Simulation summary

We ran r2SCAN + Boltzmann transport on Al6Re (Cmcm) (remark: this method missed its lab check) and found that its electrical resistivity due to phonon scattering at 373 K, current along a is 104 uOhm cm, its phonon-limited electrical resistivity along b at 373 K is 51.1 uOhm cm, its c-axis phonon-limited resistivity at 373 K is 56.4 uOhm cm and its orientationally averaged phonon-limited resistivity at 373 K is 64.0 uOhm cm.